We ran r²SCAN on Hf$_6$Co$_{16}$Si$_7$ (space group Fm$\bar{3}$m) and found that its largest atomic moment is 1.13 μB, its magnetisation is 0.00 T, its size of the spin polarisation at Fermi level is 0.00 % and its lead of parallel spins over the best other order is -25 meV per magnetic atom.